Simulation summary

| Formula | Space group | System | Method | Computed energy gap [eV] |
|---|---|---|---|---|
| CdIn4As4Se | No. 160 | start: HSE06 | GW (G0W0@HSE06) | 0.42 |
| PtSe | No. 131 | - | HSE06 with spin-orbit coupling | 1.07 |
| Cu6SnWS8 | No. 115 | - | HSE | 0.73 |
| LiBa3N | No. 12 | ISPIN = 1 | r²SCAN | 0.00 |